Calculated properties

DyRu2BP in #63 was studied in DFT (PBEsol), where its DOS within ~0.2 eV of EF equals 1.661 states/eV per atom, its spin polarization around the Fermi energy equals -70.86 % and its maximum local spin moment equals 4.762 μ_B.
Within DFT (PBEsol), Co3Cu in #187 ((0001) biaxial strain, ε = -0.8%) is found to have a DOS within ~0.2 eV of EF of 0.984 states/eV per atom, a mean magnitude of the group velocity on the Fermi surface of 2.778 10⁵ m/s, a spin polarization around the Fermi energy of -65.61 %, a maximum local spin moment of 1.556 μ_B, a total energy per atom referenced to zero strain of 2.091 meV atom⁻¹ and a mean in-plane stress σ∥ (positive = tensile) of -3.914 GPa.
MoP in #187 was studied in PBEsol+SOC, where its DOS within ~0.2 eV of EF equals 0.388 states/eV per atom and its mean magnitude of the group velocity on the Fermi surface equals 6.234 10⁵ m/s.
Within optB86b-vdW, UIr2Ge2 in #139 ((001) biaxial strain, ε = +3%) (remark: not the ground state) is found to have a DOS within ~0.2 eV of EF of 1.607 states/eV per atom, a spin polarization around the Fermi energy of 65.77 % and a maximum local spin moment of 2.092 μ_B.
TiCuAl2 in #123 was studied in r2SCAN meta-GGA, where its DOS within ~0.2 eV of EF equals 0.477 states/eV per atom, its mean magnitude of the group velocity on the Fermi surface equals 4.548 10⁵ m/s, its Voigt–Reuss–Hill shear modulus equals 77.89 GPa, its E_Hill equals 194.7 GPa, its single-crystal elastic constant C11 equals 213.7 GPa and its single-crystal elastic constant C12 equals 79.04 GPa.
Within MS-PBEl, Nb2TaAu2 in #139 (at the lattice parameters of Nb2VAu2) is found to have a DOS within ~0.2 eV of EF of 0.634 states/eV per atom.
AgSnSb in #156 ((0001) biaxial strain, ε = +0.5%) was studied in WC, where its DOS within ~0.2 eV of EF equals 0.472 states/eV per atom and its mean magnitude of the group velocity on the Fermi surface equals 8.463 10⁵ m/s.
Co2Pd2GeSi in #99 was studied in TM, where its DOS within ~0.2 eV of EF equals 0.743 states/eV per atom, its spin polarization around the Fermi energy equals -69.47 % and its maximum local spin moment equals 1.160 μ_B.
BaSr2Ca3 in #123 ((100) biaxial strain, ε = -1%) was studied in HSE06 hybrid DFT, where its DOS within ~0.2 eV of EF equals 1.132 states/eV per atom, its total energy per atom referenced to zero strain equals -0.125 meV atom⁻¹ and its mean in-plane stress σ∥ (positive = tensile) equals 0.001 GPa.
Within SG4, BaHgPb in P63/mmc is found to have a DOS within ~0.2 eV of EF of 0.256 states/eV per atom.
WPdNi2Ge2 in #99 was studied in DFT (PBEsol), where its DOS within ~0.2 eV of EF equals 0.770 states/eV per atom, its Voigt–Reuss–Hill shear modulus equals 59.62 GPa, its E_Hill equals 163.3 GPa, its single-crystal elastic constant C11 equals 250.6 GPa, its single-crystal elastic constant C12 equals 180.1 GPa and its single-crystal elastic constant C13 equals 175.4 GPa.
Within LAK, Ni3Sn-type Ti3In is found to have a DOS within ~0.2 eV of EF of 0.842 states/eV per atom.
Within r2SCAN meta-GGA, LaAgIn5 in #123 is found to have a DOS within ~0.2 eV of EF of 0.412 states/eV per atom.
CrFe5Pd2 in I4/mmm (on the lattice of CrFe5Cu2) was studied in DFT (PBEsol) (remark: doubtful), where its DOS within ~0.2 eV of EF equals 0.858 states/eV per atom, its spin polarization around the Fermi energy equals -7.85 %, its maximum local spin moment equals 1.697 μ_B, its E_MAE (easy axis > 0) equals 0.080 meV atom⁻¹, its magneto-crystalline anisotropy energy (MAE) per volume (positive values favour an easy axis) equals 1.175 MJ/m³ and its orbital magnetic moment μL of the most magnetic species equals 0.037 μ_B.
Co6PtPd in #225 was studied in DFT (PBEsol), where its DOS within ~0.2 eV of EF equals 1.125 states/eV per atom, its spin polarization around the Fermi energy equals -74.69 % and its maximum local spin moment equals 1.803 μ_B.
Within PBEsol+SOC, VAu in #123 is found to have a DOS within ~0.2 eV of EF of 1.302 states/eV per atom and a mean magnitude of the group velocity on the Fermi surface of 3.249 10⁵ m/s.